Calculated properties

monoclinic NOTa in C2/m, no. 12, (001) in-plane biaxial strain of -2.4%; DFT-PBEsol; energy relative to the unstrained cell 23.65 meV/atom; mean in-plane stress, positive in tension -11.83 GPa
Ta3Pt in Pm-3n; PET-OMAD-S (machine-learned potential) (remark: without LO-TO splitting); highest zone-center phonon frequency 251 cm⁻¹